A-La2O3, N_O-Si_La, charge +1, spin 1/2, on the O site with 6 La at a mean 2.73 Å, about Cs symmetry, nucleus: La with 6 O at 2.35 to 2.88 Å and 1 N at 2.75 Å, 2.75 Å from the atom with the most spin, mean of 2 alike | DD-PBE0 on HSE06 geometries (remark: this charge is never the stable one; the isotropic part lacks core polarization) | isotropic HFCC for lanthanum-139: -15.2 MHz | axial component T of the ¹³⁹La A-tensor (A∥ = a_iso + 2T): -1.54 MHz